When substitutional Pt on the Zn site in ZnO (charge state -1, 1 unpaired electron, off-centre Pt, no phonon scattering by free carriers, averaged over crystal directions) is calculated with r2SCAN + T-matrix and Boltzmann transport (remark: this method missed its lab check on dopants that give free carriers; the defect's scattering is probably a little low; leaves out scattering by the defect's spin or reorientation), the κL at 300 K with 1 × 10¹⁷ defects/cm³ is 47.9 W/(m·K), the phonon thermal conductivity at 300 K and a defect density of 1 × 10¹⁸ cm⁻³ is 46.6 W/(m·K), the kL (300 K, defect conc. 1e19 cm⁻³) is 38.8 W/(m·K), the κL at 300 K with 1 × 10²⁰ defects/cm³ is 19.9 W/(m·K) and the phonon thermal conductivity at 300 K and a defect density of 1 × 10²¹ cm⁻³ is 5.98 W/(m·K).
When the reactant complex of the gas-phase ligand exchange Ir(Me-amd)(CO)2 + SiH2Cl2 → IrCl(CO)2 + SiH2ClN(C(CH3)(NCH3))(CH3) (singlet; Me-amd: N,N'-dimethylacetamidinate) is calculated with ωB97X-D3(BJ), the r(Si–N) for the bond made in the reaction is 2.90 Å and the Mayer bond index of the Si-N bond that the reaction creates is 0.07.
We ran RPBE on gallium grain-boundary diffusion along the CSL Σ5 (310)[001] symmetric tilt boundary in face-centred cubic rhodium (remark: the same calculation in r2SCAN missed its lab check) and found that its activation energy for diffusion along [1-30] (including any defect formation energy) is 1.42 eV.
We ran r2SCAN on a Zn atom (bonded to 4 O; 3.24 Å from the defect) at interstitial H (charge -1; as a hydroxyl; nearest metals Ga at 2.5 Å, Ga at 2.8 Å, Ga at 2.8 Å, Ga at 2.8 Å and Zn at 3.2 Å) in amorphous gallium zinc oxide with an atomic Ga:Zn ratio of 5:1 (remark: such values missed their lab check; a learned potential made the glass; metals trap two of the electrons) and found that its ⁶⁷Zn quadrupolar coupling constant C_Q is 24.7 MHz and its asymmetry ηQ of the quadrupole coupling tensor is 0.69.
We ran PBEsol on HSE06 geometries on a defect pair of substitutional Ge on the Al site and the H interstitial in AlN (charge -1, spin 1/2, about Cs symmetry, nucleus: N with 3 Al at 1.84 Å, 2.3 Å from the atom with the most spin) (remark: this charge is never the stable one) and found that its a_iso(¹⁴N) is 63.7 MHz, its ¹⁴N anisotropic hyperfine constant b (A∥ = a + 2b) is 6.30 MHz, its ¹⁴N quadrupole coupling constant e²qQ/h is 0.93 MHz and its atomic spin population (Voronoi partitioning) is 0.152 electrons.
We ran r2SCAN on HSE06 geometries on a defect pair of substitutional La on the Hf site and the Cu interstitial in monoclinic HfO2 (charge -1, spin 1/2, about C1 symmetry, nucleus: Cu with 3 O at 1.94 to 2.23 Å and 4 Hf at 2.59 to 2.77 Å, part of the defect and with the most spin) (remark: not checked against measurements; this charge is never the stable one) and found that its ⁶³Cu NQCC (eQV_zz/h) is -48.8 MHz.
When diffusion of the interstitial H along the coincidence interface of Si-terminated NiSi2(111) with N-terminated TiN(111) (7:12 coincidence cell, rotation angle 10.9°, TiN strained by -2.8% and -2.8%) is calculated with r2SCAN (remark: this method missed its lab check; an idealized interface), the segregation energy referenced to the identical defect in bulk NiSi2 (negative values favor segregation) is -1.77 eV.
When the N interstitial in Al2Pt in Fm-3m (in equilibrium with NH3 and H2 at 1 bar each, compound phases excluded) is calculated with r2SCAN+rVV10 on rescaled r2SCAN geometries (remark: not checked against measurements; the lowest interstitial has a host atom off its site, which may take a high barrier to reach; in the undisturbed crystal it would dissolve less, bind to vacancies much more strongly and perhaps move faster; beyond the dilute limit, so only a formal value), the log10 of the equilibrium concentration of dissolved N in atoms per host atom at 800 °C is -1.6.